Computed values

Compound	Symmetry	System	Functional	Ionization energy [eV]	expt.
cubic Al1 Cu1 Ni1 Zr1 (110) surface	F-43m	4.3 Å thin film	PBEsol	4.06	-
HfTiS4	P21	(100) surface, 11.6 Å film	BLYP	5.59	-
trigonal Pb2 Se1 Sn1 Te2 (11-20) surface	P3m1	11.1 Å thin film	SCAN	4.75	-
triclinic Cl1 I1 Rb1 (100) surface	P-1	4.6 Å thin film	PBEsol	5.41	-
monoclinic Ba2 Ca1 O6 U1 (010) surface	P21/c	9.1 Å thin film	HSEsol	5.66	-
corundum-type In2O3	R-3c	(0001) surface, 9.7 Å film	LAK	6.47	In2O3 (Ia-3): ionisation energy 8.15 eV
orthorhombic Cu1 Sc1 Sr1 Te3 (110) surface	Cmcm	8.0 Å thin film	HSE06	5.04	-
triclinic O7 Ti2 V2 (010) surface	P-1	10.0 Å thin film	r2SCAN	5.56	-
antifluorite dilithium sulfide (110) surface	-	16.0 Å thin film	r2SCAN	5.67	-
Pb4SnS5	I4/m	(110) surface, 13.1 Å film	r2SCAN	4.53	-
monoclinic Al3 Ga1 P2 Sb2 (010) surface	Cm	10.3 Å thin film	HISS	5.84	-
GeO2	C2/m	(110) surface, 11.3 Å film	r2SCAN+rVV10	7.46	-